Computed values

Ni3Be2 in I4/mmm
functional: r²SCAN
energy of formation: -0.36 eV/atom

Ge₄La₄N₆O₅ in P2₁3
functional: GGA-PBEsol
energy of formation: -1.63 eV/atom